Calculated properties

Formula  Space group  Case  Functional  Remark  Result
WN  Pm$\bar{3}$m  rhenium diffusing interstitially  r2SCAN meta-GGA  not checked against measurements  barrier to long-range 3D migration 5.11 eV; highest saddle-point energy along the Re diffusion path relative to bulk Re 6.68 eV; relative energy of the true interstitial configuration, referenced to the most stable configuration with the atom on a host site 0.12 eV; direct interstitial hopping barrier (no intermediate substitutional configuration) 9.28 eV
theta-TaN  P$\bar{6}$m2  tantalum-vacancy-assisted migration of tantalum-site chromium, path: the lowest for long-range travel within one plane  DFT (PBEsol)  not checked against measurements  migration barrier E$_{m}$ 3.34 eV; activation volume for migration (positive when the barrier increases with pressure) 3.2 Å3; rate of change of the diffusion barrier with equibiaxial tensile strain in the (001) plane -143 meV/%; lowest (signed) strain coefficient of the migration energy among orientations, under uniaxial tension along [100] -113 meV/%; highest change in migration barrier per unit tensile strain over all orientations, uniaxial stress along [100] 74 meV/%
diffusion of the pair of substitutional S and a vacancy on Cu sites in bulk θ-CuAl2  -  -  RPBE  the same calculation in r2SCAN missed its lab check; the defect's lowest form includes an antisite, and might come apart; a path might leave an antisite behind  migration activation energy 1.06 eV
Ti$_{2}$CN  I4$_{1}$/amd  vacancy-mediated migration of niobium, alloy with ordered site occupancy, diffusing atom at a Ti lattice site, forming a pair with a missing Ti atom  optB86b-vdW on r²SCAN geometries  not checked against measurements; activation energies built on it missed their lab check  activation energy for migration in the [100] direction 4.69 eV; upper-bound activation energy for migration in three dimensions 5.35 eV; energy of the highest solute–vacancy exchange transition state above the lowest-energy solute–vacancy pair 4.69 eV
Ti$_{2}$AlC  P6$_{3}$/mmc  vanadium diffusing interstitially  optB86b-vdW on r²SCAN geometries  not checked against measurements  barrier to migration parallel to the (001) plane 0.42 eV; upper-bound activation energy for migration in three dimensions 4.75 eV; highest saddle-point energy along the V diffusion path relative to bulk V 2.61 eV
Ti$_{2}$N  P4$_{2}$/mnm  vacancy-mediated migration of calcium, occupying the Ti lattice site, associated with a missing Ti atom  PBEsol on r²SCAN geometries  not checked against measurements; activation energies built on it missed their lab check  activation energy for migration in the [001] direction 2.41 eV; upper-bound activation energy for migration in three dimensions 2.57 eV; energy of the highest solute–vacancy exchange transition state above the lowest-energy solute–vacancy pair 0.61 eV
Ni$_{2}$Al$_{3}$  P$\bar{3}$m1  vacancy-mediated migration of manganese, occupying the Al lattice site, associated with a missing Al atom  PBEsol on r²SCAN geometries  not checked against measurements; an upper bound; activation energies built on it missed their lab check  barrier to migration parallel to the (001) plane 0.71 eV; upper-bound activation energy for migration in three dimensions 1.05 eV; energy of the highest solute–vacancy exchange transition state above the lowest-energy solute–vacancy pair 0.71 eV
TaB2  P6/mmm  Pd migration by the vacancy mechanism, on Ta's site, paired with a vacancy of Ta  r2SCAN meta-GGA  not checked against measurements; the ideal crystal is unstable in this method; activation energies built on it missed their lab check  barrier to migration parallel to the (001) plane 5.11 eV; upper-bound activation energy for migration in three dimensions 7.71 eV; energy of the highest solute–vacancy exchange transition state above the lowest-energy solute–vacancy pair 0.51 eV
the Ti adatom on Si-terminated C49 TiSi2(110)  -  top atoms shifted to the lowest form found in the cut's own cell  DFT (PBEsol)  the same calculation in r2SCAN missed its lab check on pure metals' adatoms; its lowest form is Si vacancy plus Ti on Si's site plus 2 × Si adatom; a lower path may exist; a lower form of the defect may exist; uses lower magnetic states in which it wasn't relaxed; another, rearranged cut of this plane is lower; this form of the face wouldn't be stable in equilibrium  activation energy for migration across [001] 1.93 eV; diffusion activation energy Q = E$_{f}$ + E$_{m}$ across [001], stoichiometric crystal at 300 °C 2.14 eV; transition state energy E$_{TS}$ across [001] with the unreconstructed defect as the energy zero 1.39 eV
Hf  P6$_{3}$/mmc  vacancy-mediated migration of niobium, occupying the Hf lattice site, associated with a missing Hf atom  optB86b-vdW on r²SCAN geometries  not checked against measurements  barrier to migration parallel to the (001) plane 0.74 eV; upper-bound activation energy for migration in three dimensions 0.81 eV; energy of the highest solute–vacancy exchange transition state above the lowest-energy solute–vacancy pair 0.74 eV; solute–vacancy binding energy (positive = attractive) 0.09 eV
diffusion of the pair of substitutional Mn and a vacancy on Al sites in bulk L12 Al3Sc  -  -  DFT (PBEsol)  not checked against measurements  migration activation energy 1.19 eV
NbC  Fm-3m  Si migration by the vacancy mechanism, on Nb's site, paired with a vacancy of Nb  optB86b-vdW on r²SCAN geometries  not checked against measurements; activation energies built on it missed their lab check  barrier to long-range 3D migration 3.95 eV; energy of the highest solute–vacancy exchange transition state above the lowest-energy solute–vacancy pair 1.35 eV